First-principles data

The F_O defect in Pr2O2Te (space group No. 139) (in the growth environment that most promotes this defect) was studied in r²SCAN with HSE06 band edges, where its ΔH_f (E_F = E_VBM + E_g/2) equals -0.72 eV.
the Ag2FeGeSe4 (110) surface (space group No. 31) (Fe-terminated, with Se beneath, from the bulk band edges) was studied in HSE06 hybrid DFT, where its electron affinity equals 4.47 eV.
Within HSE06 hybrid DFT, the (010) surface plane of Ge2O3(SO4) (space group No. 31) (terminated by O (out of 3 O), with S, 2 O (out of 3 O) and O beneath, from the bulk band edges) is found to have an electron affinity of 5.02 eV.
Mg on Sc's site in ScNbO4 (space group Pnc2) was studied in HSE06 hybrid DFT (remark: further charges may be stable), where its (+2/+1) thermodynamic transition level above the valence band edge equals 0.78 eV, its (+2/+1) thermodynamic transition level below the conduction band edge equals 4.14 eV, its (+1/-1) thermodynamic transition level above the valence band edge equals 1.06 eV and its (+1/-1) thermodynamic transition level below the conduction band edge equals 3.85 eV.
The (O_As–Be_Al) defect complex in cubic AlAs was studied in r2SCAN meta-GGA, where its lowest energy found at a separation of 4.71 Å relative to the nearest-neighbor pair (charge state 0) equals 0.74 eV.
Within r2SCAN meta-GGA, the (0001) surface of Sc16O15 (space group R-3m) (ending in half a plane of O over 4 Sc) is found to have a surface energy of 1.32 J/m².
Within r2SCAN meta-GGA, the (001) surface of BaCoS2 (space group P-1) (ending in BaCoS2 over BaCoS2, pattern: 1 of 2 that end so) is found to have a surface energy of 0.58 J/m².
Within r2SCAN meta-GGA, the Pd3Sn4 (010) surface (space group No. 12) (Pd3Sn4-terminated, with Pd3Sn4 beneath) is found to have an electron work function of 4.53 eV.
The N_i defect in anosovite-type Ta3N5 (in equilibrium with the host's decomposition products) was studied in r²SCAN with HSE06 band edges, where its E_form at the VBM (q = +1) equals 2.05 eV, its E_form at the VBM (q = 0) equals 3.07 eV, its E_form at the VBM (q = -1) equals 5.21 eV, its E_form at the VBM (q = -2) equals 8.16 eV and its E_form at the VBM (q = -3) equals 9.54 eV.
O on P's site next to Se on P's site in zinc-blende InP (space group F-43m) was studied in HSE06 hybrid DFT (remark: the host may rearrange around O_P–Se_P(0); shallow levels aren't counted), where its minimum stable defect charge q equals 0 e.
Within r2SCAN meta-GGA, the Y3TaO7 (110) surface (space group No. 63) (terminated by half a plane of O, with 2 O and Y beneath and, on the other side, terminated by half a plane of O, with 3 O beneath) is found to have an average surface energy of 1.15 J/m² and a mean direction-averaged surface stress (tensile positive) of 1.9 N/m.
Within r2SCAN meta-GGA, the La2HfO5 (101) surface (space group No. 62) (terminated by half a plane of O, with Hf beneath) is found to have an outward displacement of the outermost O atoms relative to the slab centre of -0.44 angstrom.